Relaxed structures from a DFT study of a neutral Pb atom on Si's site in clean Si(001)-2×1, strained by −1.5% in its plane

They can include metastable forms and reference structures, such as a clean host or a free molecule. Learned potentials proposed many of the starting structures, and made any amorphous part.

A slab (H32PbSi223), relaxed in r2SCAN+rVV10 with the first 64 atoms held:
256
Lattice="15.1441 0 0 0 15.1441 0 0 0 32.5" pbc="T T F"
H 1.122 1.893 6
H 2.664 1.893 6
H 4.908 1.893 6
H 6.45 1.893 6
H 8.694 1.893 6
H 10.236 1.893 6
H 12.48 1.893 6
H 14.022 1.893 6
H 1.122 5.679 6
H 2.664 5.679 6
H 4.908 5.679 6
H 6.45 5.679 6
H 8.694 5.679 6
H 10.236 5.679 6
H 12.48 5.679 6
H 14.022 5.679 6
H 1.122 9.465 6
H 2.664 9.465 6
H 4.908 9.465 6
H 6.45 9.465 6
H 8.694 9.465 6
H 10.236 9.465 6
H 12.48 9.465 6
H 14.022 9.465 6
H 1.122 13.251 6
H 2.664 13.251 6
H 4.908 13.251 6
H 6.45 13.251 6
H 8.694 13.251 6
H 10.236 13.251 6
H 12.48 13.251 6
H 14.022 13.251 6
Si 0 1.893 6.98
Si 3.786 1.893 6.98
Si 7.572 1.893 6.98
Si 11.358 1.893 6.98
Si 0 5.679 6.98
Si 3.786 5.679 6.98
Si 7.572 5.679 6.98
Si 11.358 5.679 6.98
Si 0 9.465 6.98
Si 3.786 9.465 6.98
Si 7.572 9.465 6.98
Si 11.358 9.465 6.98
Si 0 13.251 6.98
Si 3.786 13.251 6.98
Si 7.572 13.251 6.98
Si 11.358 13.251 6.98
Si 0 0 8.354
Si 3.786 0 8.354
Si 7.572 0 8.354
Si 11.358 0 8.354
Si 0 3.786 8.354
Si 3.786 3.786 8.354
Si 7.572 3.786 8.354
Si 11.358 3.786 8.354
Si 0 7.572 8.354
Si 3.786 7.572 8.354
Si 7.572 7.572 8.354
Si 11.358 7.572 8.354
Si 0 11.358 8.354
Si 3.786 11.358 8.354
Si 7.572 11.358 8.354
Si 11.358 11.358 8.354
Si 1.893 0 9.726
Si 5.678 0 9.733
Si 9.466 0 9.726
Si 13.251 0 9.733
Si 1.893 3.787 9.727
Si 5.669 3.769 9.718
Si 9.475 3.769 9.711
Si 13.25 3.787 9.735
Si 1.894 7.572 9.728
Si 5.681 7.572 9.732
Si 9.464 7.572 9.725
Si 13.251 7.572 9.735
Si 1.893 11.357 9.727
Si 5.669 11.375 9.718
Si 9.475 11.375 9.711
Si 13.25 11.357 9.735
Si 1.892 1.893 11.099
Si 5.679 1.889 11.116
Si 9.465 1.889 11.103
Si 13.252 1.893 11.113
Si 1.893 5.679 11.102
Si 5.654 5.656 11.082
Si 9.491 5.656 11.068
Si 13.25 5.68 11.117
Si 1.893 9.465 11.102
Si 5.653 9.488 11.082
Si 9.491 9.488 11.068
Si 13.25 9.464 11.117
Si 1.892 13.251 11.099
Si 5.679 13.255 11.116
Si 9.465 13.255 11.103
Si 13.252 13.251 11.113
Si 7.58 5.513 12.365
Si 7.579 9.63 12.364
Si 0.008 1.892 12.484
Si 3.777 1.892 12.484
Si 7.58 1.869 12.488
Si 11.352 1.892 12.484
Si 0.008 5.679 12.487
Si 3.777 5.676 12.49
Si 11.349 5.677 12.491
Si 0.008 9.464 12.487
Si 3.778 9.468 12.49
Si 11.349 9.468 12.491
Si 0.008 13.251 12.484
Si 3.776 13.253 12.484
Si 7.58 13.275 12.489
Si 11.351 13.253 12.484
Si 0.009 0 13.862
Si 3.768 0 13.862
Si 7.581 0 13.871
Si 11.342 0 13.862
Si 7.59 3.745 13.863
Si 0.018 3.785 13.862
Si 3.774 3.783 13.863
Si 11.354 3.783 13.863
Si 0.009 7.572 13.865
Si 3.724 7.573 13.866
Pb 7.584 7.572 13.882
Si 11.382 7.573 13.87
Si 0.018 11.358 13.862
Si 3.773 11.362 13.863
Si 7.59 11.398 13.863
Si 11.354 11.362 13.863
Si 5.67 0 15.216
Si 13.247 0 15.213
Si 5.681 3.788 15.211
Si 13.259 3.785 15.215
Si 13.269 7.572 15.219
Si 5.68 11.356 15.211
Si 13.259 11.359 15.215
Si 1.887 0 15.266
Si 9.464 0 15.269
Si 1.896 3.785 15.268
Si 9.476 3.788 15.265
Si 1.865 7.572 15.272
Si 1.896 11.359 15.268
Si 9.475 11.356 15.265
Si 5.495 7.572 15.352
Si 9.64 7.572 15.41
Si 5.677 1.895 16.581
Si 13.253 1.892 16.581
Si 5.649 5.649 16.625
Si 13.254 5.676 16.585
Si 5.649 9.496 16.625
Si 13.254 9.468 16.585
Si 5.676 13.249 16.581
Si 13.252 13.252 16.581
Si 1.892 1.892 16.655
Si 9.468 1.895 16.655
Si 9.498 5.648 16.702
Si 1.892 5.676 16.659
Si 1.892 9.468 16.659
Si 9.498 9.496 16.702
Si 9.468 13.249 16.655
Si 1.892 13.252 16.655
Si 3.821 1.893 17.997
Si 7.535 1.895 17.991
Si 11.4 1.892 17.997
Si 15.106 1.893 17.996
Si 3.803 5.656 18.03
Si 7.536 5.681 17.999
Si 11.421 5.655 18.03
Si 15.107 5.675 17.999
Si 3.803 9.488 18.03
Si 7.536 9.464 17.999
Si 11.421 9.488 18.03
Si 15.107 9.47 17.999
Si 7.534 13.25 17.991
Si 3.821 13.251 17.997
Si 11.399 13.251 17.997
Si 15.106 13.252 17.996
Si 3.868 0 19.372
Si 7.54 0 19.366
Si 11.444 -0.001 19.373
Si 15.112 0 19.372
Si 3.804 3.769 19.396
Si 7.49 3.785 19.371
Si 11.408 3.768 19.397
Si 15.06 3.783 19.377
Si 3.866 7.572 19.377
Si 7.54 7.572 19.375
Si 11.448 7.571 19.378
Si 15.111 7.573 19.37
Si 3.804 11.376 19.397
Si 7.49 11.36 19.371
Si 11.408 11.375 19.397
Si 15.06 11.363 19.377
Si 1.921 0.001 20.634
Si 9.494 -0.001 20.627
Si 1.853 3.777 20.65
Si 9.438 3.782 20.632
Si 1.919 7.573 20.634
Si 9.497 7.57 20.63
Si 9.438 11.36 20.631
Si 1.852 11.37 20.65
Si 5.713 0 20.855
Si 13.286 0 20.862
Si 5.649 3.783 20.86
Si 13.232 3.775 20.878
Si 5.71 7.572 20.859
Si 13.288 7.572 20.864
Si 5.649 11.361 20.86
Si 13.232 11.368 20.878
Si 1.887 1.886 21.998
Si 9.465 1.889 21.984
Si 1.89 5.68 21.987
Si 9.467 5.677 21.981
Si 1.89 9.466 21.987
Si 9.467 9.464 21.981
Si 1.886 13.261 21.999
Si 9.464 13.252 21.983
Si 5.682 1.891 22.273
Si 13.259 1.885 22.289
Si 5.68 5.678 22.272
Si 13.256 5.679 22.28
Si 5.68 9.466 22.272
Si 13.256 9.466 22.28
Si 5.681 13.254 22.274
Si 13.259 13.259 22.29
Si 3.689 1.778 23.541
Si 11.256 1.779 23.539
Si 7.674 2.004 23.539
Si 0.104 5.565 23.547
Si 7.675 5.566 23.534
Si 3.686 5.791 23.536
Si 11.258 5.793 23.538
Si 3.686 9.354 23.536
Si 11.257 9.355 23.536
Si 0.104 9.575 23.546
Si 7.675 9.578 23.534
Si 7.674 13.141 23.538
Si 3.689 13.368 23.541
Si 11.255 13.368 23.539
Si 0.104 1.995 23.559
Si 0.103 13.145 23.562
Si 8.563 0 24.283
Si 2.799 3.785 24.28
Si 10.37 3.787 24.28
Si 0.995 7.57 24.287
Si 8.563 7.572 24.277
Si 2.801 11.361 24.281
Si 10.366 11.361 24.277
Si 1.003 15.142 24.305
Si 3.223 0.001 25.049
Si 10.774 0.002 25.04
Si 0.59 3.785 25.043
Si 8.156 3.787 25.033
Si 3.21 7.572 25.035
Si 10.775 7.574 25.034
Si 0.591 11.354 25.043
Si 8.154 11.359 25.033

A slab (H32PbSi223), relaxed in r2SCAN+rVV10 with the first 64 atoms held:
256
Lattice="15.1441 0 0 0 15.1441 0 0 0 32.5" pbc="T T F"
H 1.122 1.893 6
H 2.664 1.893 6
H 4.908 1.893 6
H 6.45 1.893 6
H 8.694 1.893 6
H 10.236 1.893 6
H 12.48 1.893 6
H 14.022 1.893 6
H 1.122 5.679 6
H 2.664 5.679 6
H 4.908 5.679 6
H 6.45 5.679 6
H 8.694 5.679 6
H 10.236 5.679 6
H 12.48 5.679 6
H 14.022 5.679 6
H 1.122 9.465 6
H 2.664 9.465 6
H 4.908 9.465 6
H 6.45 9.465 6
H 8.694 9.465 6
H 10.236 9.465 6
H 12.48 9.465 6
H 14.022 9.465 6
H 1.122 13.251 6
H 2.664 13.251 6
H 4.908 13.251 6
H 6.45 13.251 6
H 8.694 13.251 6
H 10.236 13.251 6
H 12.48 13.251 6
H 14.022 13.251 6
Si 0 1.893 6.98
Si 3.786 1.893 6.98
Si 7.572 1.893 6.98
Si 11.358 1.893 6.98
Si 0 5.679 6.98
Si 3.786 5.679 6.98
Si 7.572 5.679 6.98
Si 11.358 5.679 6.98
Si 0 9.465 6.98
Si 3.786 9.465 6.98
Si 7.572 9.465 6.98
Si 11.358 9.465 6.98
Si 0 13.251 6.98
Si 3.786 13.251 6.98
Si 7.572 13.251 6.98
Si 11.358 13.251 6.98
Si 0 0 8.354
Si 3.786 0 8.354
Si 7.572 0 8.354
Si 11.358 0 8.354
Si 0 3.786 8.354
Si 3.786 3.786 8.354
Si 7.572 3.786 8.354
Si 11.358 3.786 8.354
Si 0 7.572 8.354
Si 3.786 7.572 8.354
Si 7.572 7.572 8.354
Si 11.358 7.572 8.354
Si 0 11.358 8.354
Si 3.786 11.358 8.354
Si 7.572 11.358 8.354
Si 11.358 11.358 8.354
Si 1.893 0 9.726
Si 5.678 0 9.733
Si 9.466 0 9.726
Si 13.251 0 9.733
Si 1.894 3.787 9.727
Si 5.669 3.769 9.718
Si 9.476 3.769 9.71
Si 13.251 3.787 9.735
Si 1.893 7.572 9.728
Si 5.681 7.572 9.732
Si 9.463 7.572 9.725
Si 13.25 7.572 9.735
Si 1.894 11.357 9.727
Si 5.669 11.375 9.718
Si 9.476 11.375 9.71
Si 13.251 11.357 9.735
Si 1.892 1.893 11.099
Si 5.679 1.889 11.116
Si 9.465 1.889 11.103
Si 13.252 1.893 11.113
Si 1.893 5.679 11.102
Si 5.653 5.656 11.082
Si 9.491 5.656 11.068
Si 13.25 5.68 11.117
Si 1.893 9.465 11.102
Si 5.653 9.488 11.082
Si 9.491 9.489 11.068
Si 13.25 9.464 11.117
Si 1.892 13.251 11.099
Si 5.679 13.255 11.116
Si 9.465 13.255 11.103
Si 13.252 13.251 11.113
Si 7.579 5.513 12.364
Si 7.579 9.631 12.364
Si 0.008 1.893 12.484
Si 3.776 1.891 12.484
Si 7.58 1.869 12.489
Si 11.351 1.891 12.484
Si 0.008 5.679 12.487
Si 3.777 5.677 12.49
Si 11.349 5.678 12.491
Si 0.008 9.464 12.487
Si 3.777 9.468 12.49
Si 11.349 9.467 12.491
Si 0.008 13.251 12.484
Si 3.777 13.253 12.484
Si 7.58 13.274 12.489
Si 11.352 13.253 12.484
Si 0.017 0 13.861
Si 3.776 0 13.863
Si 7.59 0 13.87
Si 11.351 0 13.863
Si 7.581 3.745 13.864
Si 0.009 3.785 13.862
Si 3.765 3.783 13.863
Si 11.345 3.783 13.863
Si 0.018 7.572 13.864
Si 3.734 7.572 13.867
Pb 7.598 7.572 13.88
Si 11.391 7.573 13.871
Si 0.009 11.358 13.862
Si 3.765 11.362 13.863
Si 7.581 11.398 13.864
Si 11.345 11.362 13.863
Si 5.682 0 15.216
Si 13.258 0 15.213
Si 5.669 3.788 15.211
Si 13.248 3.785 15.215
Si 13.28 7.572 15.219
Si 5.669 11.356 15.211
Si 13.248 11.359 15.215
Si 1.897 0 15.266
Si 9.474 0 15.269
Si 1.886 3.785 15.268
Si 9.465 3.788 15.265
Si 1.875 7.572 15.273
Si 5.51 7.572 15.349
Si 1.886 11.359 15.268
Si 9.465 11.356 15.265
Si 9.652 7.572 15.412
Si 5.677 1.895 16.581
Si 13.252 1.892 16.581
Si 5.649 5.65 16.624
Si 13.253 5.676 16.585
Si 5.649 9.495 16.624
Si 13.253 9.468 16.585
Si 5.677 13.249 16.58
Si 13.252 13.252 16.581
Si 1.892 1.892 16.655
Si 9.468 1.895 16.655
Si 9.498 5.647 16.703
Si 1.892 5.676 16.659
Si 1.892 9.468 16.66
Si 9.498 9.497 16.703
Si 9.468 13.249 16.655
Si 1.892 13.252 16.655
Si 3.822 1.894 17.996
Si 7.534 1.894 17.991
Si 11.4 1.893 17.998
Si 15.106 1.892 17.996
Si 3.803 5.655 18.03
Si 7.535 5.682 17.999
Si 11.421 5.654 18.031
Si 15.106 5.676 17.999
Si 3.803 9.488 18.03
Si 7.535 9.463 17.999
Si 11.421 9.489 18.032
Si 15.106 9.469 17.999
Si 11.4 13.25 17.997
Si 3.821 13.25 17.996
Si 7.534 13.251 17.991
Si 15.106 13.253 17.995
Si 3.817 0 19.37
Si 7.489 0 19.367
Si 11.393 -0.001 19.371
Si 15.06 0 19.373
Si 3.855 3.768 19.397
Si 7.54 3.785 19.37
Si 11.46 3.767 19.399
Si 15.111 3.783 19.375
Si 3.815 7.572 19.376
Si 7.489 7.572 19.376
Si 11.398 7.571 19.377
Si 15.061 7.572 19.372
Si 3.855 11.376 19.397
Si 7.54 11.36 19.37
Si 11.46 11.376 19.399
Si 15.11 11.363 19.375
Si 1.862 0.001 20.633
Si 1.91 3.777 20.649
Si 9.495 3.783 20.631
Si 1.861 7.573 20.636
Si 9.439 7.571 20.63
Si 1.911 11.371 20.648
Si 9.495 11.36 20.632
Si 9.436 15.143 20.627
Si 5.647 0 20.855
Si 13.221 -0.001 20.862
Si 5.712 3.783 20.861
Si 13.296 3.775 20.879
Si 5.646 7.572 20.859
Si 13.224 7.572 20.864
Si 5.713 11.362 20.861
Si 13.296 11.369 20.879
Si 1.884 1.886 21.997
Si 9.464 1.889 21.982
Si 1.89 5.68 21.988
Si 9.466 5.677 21.982
Si 1.89 9.468 21.987
Si 9.466 9.464 21.981
Si 1.885 13.261 21.998
Si 9.463 13.252 21.984
Si 5.681 1.89 22.274
Si 13.259 1.884 22.29
Si 5.679 5.678 22.273
Si 13.256 5.679 22.28
Si 5.68 9.466 22.272
Si 13.256 9.465 22.28
Si 5.681 13.254 22.274
Si 13.259 13.26 22.29
Si 7.675 1.779 23.537
Si 3.686 2.003 23.538
Si 11.255 2.003 23.537
Si 3.685 5.565 23.538
Si 11.257 5.566 23.538
Si 0.104 5.791 23.547
Si 7.674 5.793 23.536
Si 0.104 9.352 23.546
Si 7.675 9.354 23.534
Si 3.685 9.577 23.535
Si 11.257 9.578 23.536
Si 3.687 13.14 23.541
Si 11.255 13.141 23.539
Si 7.673 13.368 23.54
Si 0.104 1.77 23.562
Si 0.104 13.374 23.563
Si 2.801 -0.001 24.291
Si 10.361 0 24.281
Si 0.991 3.783 24.288
Si 8.562 3.787 24.277
Si 2.799 7.571 24.281
Si 10.366 7.572 24.278
Si 0.992 11.36 24.287
Si 8.562 11.36 24.278
Si 8.151 0.002 25.041
Si 3.206 3.784 25.035
Si 10.774 3.785 25.033
Si 0.59 7.572 25.043
Si 8.153 7.574 25.034
Si 3.207 11.357 25.035
Si 10.773 11.358 25.033
Si 0.594 0 25.07
